First-principles data

compound; system; theory; remark; result
substitutional Si on the Hf site near the interface of orthorhombic Hf0.5Zr0.5O2(100) on amorphous SiO2; 4.5 Å into the orthorhombic Hf0.5Zr0.5O2 from interface 1, at a site bonded to 7 O; HSE06 hybrid DFT; "one site in one model; a metastable level; this method missed its lab check"; "transition level above valence band of orthorhombic Hf0.5Zr0.5O2 (0/-1) 5.18 eV; transition level below conduction band of orthorhombic Hf0.5Zr0.5O2 (0/-1) 0.39 eV; transition level above valence band of amorphous SiO2 (0/-1) 5.81 eV; transition level below conduction band of amorphous SiO2 (0/-1) 1.66 eV; transition level above valence band of orthorhombic Hf0.5Zr0.5O2 (-1/-2) 4.84 eV; transition level below conduction band of orthorhombic Hf0.5Zr0.5O2 (-1/-2) 0.73 eV"
O-vacancy defect near the Hf0.5Zr0.5O2(100) (orthorhombic)/Al2O3 (amorphous) interface; 0.1 Å into the orthorhombic Hf0.5Zr0.5O2 from interface 2, at a site bonded to 1 Al + 1 Hf + 1 Zr; HISS; "one site in one model; a metastable level in HSE06; the same calculation in HSE06 missed its lab check"; "transition level above valence band of orthorhombic Hf0.5Zr0.5O2 (+2/+1) 5.33 eV; transition level above valence band of orthorhombic Hf0.5Zr0.5O2 (+1/0) 4.74 eV"